At the CHGNet 0.3.0+D3(BJ) (machine-learned potential) level, stannite-type Cu<sub>2</sub>ZnGeSe<sub>4</sub> (under +5.4% shear between [001] and [100]) shows an E(ε) − E(0) of 1.529 meV atom⁻¹ and a shear stress of 0.425 GPa.
At the HSE03 level, Cu<sub>2</sub>CdPbS<sub>2</sub>Se<sub>2</sub> (No. 5) (under +1.2% shear between [010] and [100]) shows an E(ε) − E(0) of 0.338 meV atom⁻¹ and a shear stress of 0.379 GPa.
According to DFT (PBEsol), InAl2B2As5 (R3m) (+1.12% shear strain between [11-20] and [0001]) has an E(ε) − E(0) of 0.281 meV atom⁻¹ and a shear stress of 0.401 GPa.
At the DFT (r2SCAN) level, NbAs (No. 109) (under +3.6% shear between [100] and [001]) shows an E(ε) − E(0) of 5.929 meV atom⁻¹ and a shear stress of 3.160 GPa.
According to optPBE-vdW, Na2HgSiS4 (I-42m) (-4.5% uniaxial strain along [110]) has an E(ε) − E(0) of 9.377 meV atom⁻¹ and a longitudinal stress in uniaxial tension (+) or compression (−) of -2.599 GPa.
At the BEEF-vdW level, ZrSe<sub>2</sub> (No. 166) (ε<sub>biax</sub> = -1.5% in the (0001) plane) shows an E(ε) − E(0) of 4.726 meV atom⁻¹ and a mean in-plane normal stress in the tension-positive convention of -1.785 GPa.
According to Stillinger-Weber (force field), Zn<sub>2</sub>STe (No. 115) (uniaxial [001] strain of +0.8%) has an E(ε) − E(0) of 0.301 meV atom⁻¹ and a longitudinal stress in uniaxial tension (+) or compression (−) of 0.480 GPa.
According to DFT (r2SCAN), KNaTl<sub>2</sub>I<sub>4</sub> (No. 10) (uniaxial [100] strain of -1.5%) has an E(ε) − E(0) of 0.363 meV atom⁻¹ and a longitudinal stress in uniaxial tension (+) or compression (−) of -0.183 GPa.
According to PET-OMat-S (machine-learned potential), CdZn<sub>4</sub>Te<sub>5</sub> (No. 156) (ε<sub>biax</sub> = -2% in the (0001) plane) has an E(ε) − E(0) of 6.724 meV atom⁻¹ and a mean in-plane normal stress in the tension-positive convention of -1.795 GPa.
At the DFT-LDA level, rhombohedral BaTiO3 (R3m) (+1.5% uniaxial strain along [11-20], other dimensions held) shows an E(ε) − E(0) of 2.523 meV atom⁻¹ and a longitudinal stress in uniaxial tension (+) or compression (−) of 4.232 GPa.
At the DFT (r2SCAN) level, ZnO (No. 156) (ε<sub>biax</sub> = -2.4% in the (0001) plane) shows an E(ε) − E(0) of 10.36 meV atom⁻¹ and a mean in-plane normal stress in the tension-positive convention of -5.896 GPa.
At the TM level, B4P2AsSb (P-4m2) (-4.5% uniaxial strain along [001], other dimensions held) shows an E(ε) − E(0) of 24.91 meV atom⁻¹ and a longitudinal stress in uniaxial tension (+) or compression (−) of -13.30 GPa.